rev-vdW-DF2 gives the dissociation of adsorbed BH3 into adsorbed BH2 and H on Br-precovered Mo(321) (7.2 Br atoms per nm²) (slab area 1.11 × 10⁻¹⁴ cm² per cell) (remark: not checked against measurements) a ΔE_rxn (species adsorbed separately) of -0.49 eV.

RPBE//rev-vdW-DF2 predicts that the step CH3OH* → CH3O* + H* on DMBD-precovered Ru(10-15) (1.2 DMBD/nm²) (1.69 nm² cell, dmbd: 2,3-dimethylbutadiene) (remark: not checked against measurements) has a ΔE_rxn (species adsorbed separately) of -0.89 eV.

optB88-vdW//rev-vdW-DF2 gives the dissociation of adsorbed CH3O into adsorbed CH3 and O on Ir(100) (remark: not checked against measurements) a ΔE_rxn (species adsorbed separately) of -0.12 eV.

r2SCAN+rVV10//rev-vdW-DF2 predicts that the reaction cyclo[C(CHC)CH(O)CHCHCH]* → cyclo[C(CHC)CH(O)CHCCH]* + H* on Rh(100) (remark: not checked against measurements) has a ΔE_rxn (species adsorbed separately) of 0.48 eV.

HSE06-D3(BJ)//r2SCAN+rVV10 gives the etch step (*Si)2SiF2 + Br(g) → (*Si)SiBrF2 + *Si• (Br• breaking the Si-Si back bond; once the site has reacted with 1 F2) on F-terminated Si(100)-(2×1), one F per dimer atom (periodic surface cell, 1.18 nm² in area) (remark: not checked against measurements; without the halogen atom's spin-orbit coupling) a ΔE_rxn (separated reactants → product, most favourable site found) of -1.46 eV.

r2SCAN+rVV10//rev-vdW-DF2 predicts that the reaction CH2NH* → CHNH* + H* on Al/Cu-terminated η2-CuAl(001) (axes b < c < a) (remark: not checked against measurements) has a ΔE_rxn (species adsorbed separately) of 0.47 eV.

ωB97M-V//r2SCAN+rVV10 gives the etch step (*Ge)GeF3 → *GeF + GeF2(g) (GeF2 leaving; once the site has reacted with 2 F2) on Si0.5Ge0.5(100)-(2×1) with its dimer atoms each bearing one F (periodic surface cell, 1.22 nm² in area) (remark: r2SCAN+rVV10 missed its lab check on desorption; one random arrangement of the alloy; other bonds change too) a ΔE_rxn including desorption of the products of 1.35 eV and a product desorption energy of 0.79 eV.

r2SCAN+rVV10//rev-vdW-DF2 predicts that N(CH3)2(ads) → CH3NCH2(ads) + H(ads) on TaSi2(10-12) (Si termination, Si precoverage 11.8 nm⁻²) (slab area 1.53 × 10⁻¹⁴ cm² per cell) (remark: not checked against measurements) has a ΔE_rxn (species adsorbed separately) of -0.49 eV.